Computed values

According to SevenNet-l3i5 (machine-learned potential), Zr2Co2In in P4/mbm (-1.5% uniaxial strain along [100]) has a V/N of 17.3 A^3/atom.

According to PBEsol, orthorhombic TiSi2O6 in C222, no. 21 (-1.5% equibiaxial strain in (001)) has a lowest optical phonon frequency at Γ (imaginary shown as negative) of -74.77 1/cm, a relative permittivity εr (electronic contribution, averaged over directions) of 2.771 and a direction-averaged n(0) of 1.665.